compound; case; theory; remark; result
AlEt3 adsorbed on bare rutile SnO2(110); adsorbed as the whole molecule, 0.78 per square nanometre; r2SCAN+rVV10; "the gap nearly closes, so it's sensitive to the cell and method; at best metastable, as a reacted form is lower in r2SCAN+rVV10"; "q_ads (Bader, net) 0.92 e; adsorption-induced vacuum level shift -1.76 eV; absolute value of the Hirshfeld magnetic moment on the adsorbate 0.96 μB"
H adatom on Ni/Si-terminated NiSi(111) at an initial Si adatom coverage of 2.6 nm⁻²; supercell area of 1.16 nm²; rev-vdW-DF2; -; "total net Bader charge summed over the adsorbate atoms -0.60 e; ΔΦ (after minus before adsorption) -0.03 eV; maximum harmonic vibrational wavenumber of the adsorbate 2029 1/cm"
Ta(NMe2)5 adsorbed on Si(111), with one H on each top Si atom; adsorbed as the whole molecule, 0.87 per square nanometre; r2SCAN+rVV10; -; "q_ads (Bader, net) -0.01 e; adsorption-induced vacuum level shift -0.34 eV"
adsorbed CH3CHCH on Si-terminated NbSi2(10-12); -; rev-vdW-DF2; -; "total net Bader charge summed over the adsorbate atoms -0.83 e; adsorption-induced work function change at a coverage of one adsorbate per 1.53 nm² -0.42 eV; maximum harmonic vibrational wavenumber of the adsorbate 3021 1/cm"
CF2C(O)CHC(CF3)O adsorbed on Cu(111); -; rev-vdW-DF2; -; "total net Bader charge summed over the adsorbate atoms -1.08 e; adsorption-induced work function change at a coverage of one adsorbate per 1.41 nm² 0.40 eV; maximum harmonic vibrational wavenumber of the adsorbate 3099 1/cm"
SiMe3(OH) adsorbed on α-cristobalite SiO2(101) with 2.4 OSiMe3 and 2.4 OH per nm²; adsorbed as the whole molecule, 0.61 per square nanometre; r2SCAN+rVV10; "distant slab atoms move, so it may depend on the cell's size; one of several forms of this termination"; "q_ads (Bader, net) 0.02 e; adsorption-induced vacuum level shift -0.04 eV"
NEt3 adsorbed on β-Si3N4(0001) with 6.0 NH2 and 6.0 NH per nm²; adsorbed as the whole molecule, 0.67 per square nanometre; r2SCAN+rVV10; -; "q_ads (Bader, net) 0.00 e; adsorption-induced vacuum level shift -0.16 eV"
Ni(CH2CCH2) adsorbed on Ni-terminated δ-Ni2Si(100) (axes b < a < c); -; rev-vdW-DF2; -; "total net Bader charge summed over the adsorbate atoms -0.26 e; adsorption-induced work function change at a coverage of one adsorbate per 1.05 nm² -0.50 eV; maximum harmonic vibrational wavenumber of the adsorbate 3102 1/cm"
cyclo-[CCHCHCHCH] on Al-terminated Al3Ta(110); -; rev-vdW-DF2; -; "total net Bader charge summed over the adsorbate atoms -1.49 e; adsorption-induced work function change at a coverage of one adsorbate per 1.4 nm² 0.33 eV; maximum harmonic vibrational wavenumber of the adsorbate 3123 1/cm"
Al(Me-amd)Cl adsorbed on Al/Ni-terminated NiAl(110); Me-amd: N,N'-dimethylacetamidinate; rev-vdW-DF2; -; "total net Bader charge summed over the adsorbate atoms 0.39 e; adsorption-induced work function change at a coverage of one adsorbate per 0.94 nm² -0.98 eV; maximum harmonic vibrational wavenumber of the adsorbate 3053 1/cm"
adsorbed SiCH3 on Si-terminated TaSi2(10-12); -; rev-vdW-DF2; -; "total net Bader charge summed over the adsorbate atoms -0.11 e; adsorption-induced work function change at a coverage of one adsorbate per 1.53 nm² -0.24 eV; maximum harmonic vibrational wavenumber of the adsorbate 3027 1/cm"
SiMe3(OMe) adsorbed on bare θ-TaN(0001), ending in Ta; adsorbed as the whole molecule, 1.12 per square nanometre; r2SCAN+rVV10; "the surface is metastable, as it has a lower form; at best metastable, as a reacted form is lower in r2SCAN+rVV10"; "q_ads (Bader, net) -0.42 e; change in surface work function due to the adsorbate -1.52 eV"
SiMe3(NMe2) adsorbed on hydroxylated hexagonal La2O3(0001), with 10.0 OH per nm²; adsorbed as the whole molecule, 0.83 per square nanometre; r2SCAN+rVV10; "one of several forms of this termination; the surface is metastable, as it has a lower form"; "q_ads (Bader, net) 0.01 e; adsorption-induced vacuum level shift -0.22 eV"
MoCl5 on hydroxylated α-Al2O3(0001) with 15.3 bridging OH per nm²; adsorbed as the whole molecule, 0.73 per square nanometre; r2SCAN+rVV10; "at best metastable, as a reacted form is lower in r2SCAN+rVV10; a bond of the surface opens"; "q_ads (Bader, net) -0.32 e; adsorption-induced vacuum level shift 1.80 eV; absolute value of the Hirshfeld magnetic moment on the adsorbate 1.02 μB"
adsorbed CHCHCHCC on Si-terminated CoSi2(111); -; rev-vdW-DF2; -; "total net Bader charge summed over the adsorbate atoms -2.27 e; adsorption-induced work function change at a coverage of one adsorbate per 1.12 nm² -0.44 eV; maximum harmonic vibrational wavenumber of the adsorbate 3056 1/cm"
Cu(CH3N(CH3)CH2CH(CH2)O) adsorbed on Al-terminated θ-CuAl2(001); -; rev-vdW-DF2; -; "total net Bader charge summed over the adsorbate atoms -2.09 e; adsorption-induced work function change at a coverage of one adsorbate per 1.46 nm² -0.87 eV; maximum harmonic vibrational wavenumber of the adsorbate 3045 1/cm"
CHCNCH* on Al/Co-terminated CoAl(110); -; rev-vdW-DF2; -; "total net Bader charge summed over the adsorbate atoms -1.64 e; adsorption-induced work function change at a coverage of one adsorbate per 0.91 nm² -0.16 eV; maximum harmonic vibrational wavenumber of the adsorbate 3005 1/cm"
cyclo[CH(SiCl)CHCHCHCH] adsorbed on Si/Ti-terminated C54-TiSi2(131) (axes a < b < c); -; rev-vdW-DF2; some starts fell apart, so it may be short-lived; "total net Bader charge summed over the adsorbate atoms -1.46 e; adsorption-induced work function change at a coverage of one adsorbate per 1.11 nm² -0.28 eV; maximum harmonic vibrational wavenumber of the adsorbate 3116 1/cm"
Ir(CH3CH(CH2)CH3)(CO)3* on Al–Ir-terminated IrAl(110); -; rev-vdW-DF2; -; "total net Bader charge summed over the adsorbate atoms -0.86 e; adsorption-induced work function change at a coverage of one adsorbate per 1.79 nm² -0.05 eV; maximum harmonic vibrational wavenumber of the adsorbate 3000 1/cm"
N2 on NH-precovered Mo(110) (12.5 NH/nm²); supercell area of 1.12 nm²; rev-vdW-DF2; -; "total net Bader charge summed over the adsorbate atoms -0.41 e; ΔΦ (after minus before adsorption) 0.30 eV; maximum harmonic vibrational wavenumber of the adsorbate 2028 1/cm"
CH3CCHC on Ru(10-11); -; rev-vdW-DF2; -; "total net Bader charge summed over the adsorbate atoms -0.84 e; adsorption-induced work function change at a coverage of one adsorbate per 0.93 nm² -0.62 eV; maximum harmonic vibrational wavenumber of the adsorbate 2981 1/cm"
SiN(C(CH3)(NCH3))(CH3) adsorbed on Co/Si-terminated CoSi(100); -; rev-vdW-DF2; -; "total net Bader charge summed over the adsorbate atoms -0.33 e; adsorption-induced work function change at a coverage of one adsorbate per 1.17 nm² -1.00 eV; maximum harmonic vibrational wavenumber of the adsorbate 3064 1/cm"
HF adsorbed at the bare (001) face of monoclinic WO3; adsorbed as the whole molecule, 0.92 per square nanometre; r2SCAN+rVV10; -; "q_ads (Bader, net) -0.01 e; adsorption-induced vacuum level shift -0.01 eV"
BH3-adsorbed hydroxylated anatase TiO2 (001) surface, 4.7 terminal OH groups/nm²; adsorbed as the whole molecule, 0.78 per square nanometre; r2SCAN+rVV10; "the real surface's reconstruction is left out; at best metastable, as a reacted form is lower in r2SCAN+rVV10"; "q_ads (Bader, net) 0.13 e; adsorption-induced vacuum level shift 0.19 eV"